Simulation summary

- Ba1 Ga4 Ti1 (space group P6/mmm, No. 191): PET-OMat-S (machine-learned potential) E_f -0.29 eV per atom